{"compound": "orthorhombic ordered Mg₀.₅Zn₀.₅S (001)", "space_group": "Pnma, No. 62", "system": "13.7 Å film", "method": "HISS", "computed smallest direct gap [eV]": 3.828}
{"compound": "MgY₄In₃ intermetallic", "system": "(100) slab, about 10 Å thick ({110} on the underlying cubic axes), with Ga for the outermost In", "method": "DFT (PBEsol)", "mean distance to the nearest neighbour [Å]": 3.129, "height between the outermost atoms [Å]": 8.190, "distance from a replaced site to the nearest atom of the rest of the film [Å]": 3.048}
{"compound": "orthorhombic cadmium mercury sulfide (CdHg₂S₃)", "space_group": "Imm2, No. 44", "method": "MACE-MPA-0 (machine-learned potential)", "shear modulus (Hill average) [GPa]": 15.01, "Young's modulus (Hill average) [GPa]": 40.88, "Poisson's ratio (Hill average)": 0.362, "longitudinal speed of sound in a polycrystal [km/s]": 3.322, "transverse speed of sound in a polycrystal [km/s]": 1.545, "elastic Debye temperature [K]": 173.0}
{"compound": "titanium dibromide", "system": "vanadium dopant on a Ti site in a sheet, 25% V", "method": "TASK", "remark": "doubtful: the cells may be in different spin or electronic states, so their differences needn't come from the stated change", "net spin moment of the cell [μB]": 3, "largest spin moment on one atom [μB]": 2.624}
{"compound": "tetragonal scandium boride (ScB₄)", "space_group": "P4/mbm, No. 127", "system": "(100) surface, 6.9 Å film", "method": "DFT (PBEsol)", "computed band gap [eV]": 0.0}
{"compound": "CrAl3", "space_group": "I4/mmm", "system": "W substituting for Cr, 1 in 8", "method": "r2SCAN+rVV10", "density of states within about 0.4 eV of the Fermi level [states/eV per atom]": 0.290, "spin polarisation near the Fermi level [%]": -12.78, "net spin moment of the cell [μB]": 1.168, "largest spin moment on one atom [μB]": 2.948}
{"compound": "tetragonal cadmium zinc selenide (CdZn₂Se₃)", "space_group": "I4̄m2, No. 119", "system": "neutral Zn self-interstitial (Znᵢ), 30-atom cell", "method": "optB86b-vdW", "computed widest gap near the Fermi level [eV]": 0.612, "computed gap between filled and empty levels [eV]": 0.612}
{"compound": "triclinic InPS₂Se₂", "space_group": "P1, No. 1", "system": "Sn dopant on an In site (SnIn), 1 in 6", "method": "r2SCAN meta-GGA", "lattice constant a [Å]": 6.023, "lattice constant b [Å]": 5.919, "lattice constant c [Å]": 6.140, "mean distance from the doped site to its 4 nearest neighbours [Å]": 2.686, "change in volume per atom [%]": 0.914}
{"compound": "rhombohedral rubidium chromium selenide (RbCrSe₂)", "space_group": "R3̄m, No. 166", "system": "(112̄0) surface, 5.7 Å film", "method": "mBEEF", "net magnetic moment [μB/atom]": 0.8}
{"compound": "trigonal KLi₂AcBi₂ intermetallic", "space_group": "P3̄m1, No. 164", "system": "(112̄0) surface, 9.8 Å film", "method": "PET-OMat-S (machine-learned potential)", "surface energy [J/m2]": 0.4}
{"compound": "monoclinic ordered GaSe₀.₅S₀.₅", "space_group": "Cm, No. 8", "system": "neutral Ga vacancy defect (VGa) (site 6 of 6), 36-atom cell, from the pure elements", "method": "PET-OMat-S (machine-learned potential)", "remark": "doubtful: it includes the strain energy of another functional's geometry", "formation energy [eV]": 1.9}
{"compound": "cubic Be₄CoAl intermetallic", "space_group": "F4̄3m, No. 216", "system": "neutral Co vacancy defect (VCo), 48-atom cell", "method": "TM", "remark": "doubtful: the moment doesn't fit the electron count, so bands are partly filled on this k-mesh", "computed gap between filled and empty levels [eV]": 0.000}